[PBEsol] YNbO4 (P21): electron band mass = 1.50 m_0
[PBEsol] rhombohedral ordered Ga0.6Al0.4N (R3m, #160), +0.75% (0001) biaxial strain: electron band mass = 0.21 m_0